Within ωB97X-D3(BJ), gas-phase NH3 activation by Ni(PF3)3 through oxidative addition to yield NiH(NH2)(PF3)3 (remark: a species has a lower, rearranged form; a species is a high-lying triplet, not what would really form) is found to have a Hirshfeld charge on the Ni in the product of -0.04 e.
Within ωB97X-D3(BJ), the gas-phase oxidative addition Ni(CO)3 + SiH2Cl2 → NiH(SiHCl2)(CO)3 (remark: the bond is only partly broken in the product) is found to have a Hirshfeld charge on the Ni in the product of -0.08 e.
Within ωB97X-D3(BJ), gas-phase H2 activation by NiCl2 through oxidative addition to yield NiH2Cl2 (remark: a species has a lower, rearranged form; a species is a high-lying quintet, not what would really form) is found to have a Hirshfeld charge on the Ni in the product of 0.24 e.
Within ωB97X-D3(BJ), the gas-phase oxidative addition Ni(CO)3 + CH3OH → NiH(CH3O)(CO)3 (remark: the path may end in a higher isomer of the product) is found to have a Hirshfeld charge on the Ni in the product of 0.05 e.